Computed values

| Crystal | Case | Theory | Remark | Segregation energy from a substitutional site in bulk Ru (negative if bound) [eV] |
|---|---|---|---|---|
| Mg at the (11-23)[1-100] symmetric tilt grain boundary in hcp Ru | substituting for Ru 1.2 Å from the boundary plane, one solute atom per 0.83 nm² | DFT-r2SCAN | this method missed its lab check | -0.60 |